crystal & space group & method & states at the Fermi level per eV per atom of its element (Zr 4d) & states at the Fermi level per eV per atom of its element (Fe 3d) & states at the Fermi level per eV per atom of its element (Pd 4d) \\
\hline
Zr6FePd2 & P-62m & r2SCAN & 1.13 & 0.74 & 0.27 \\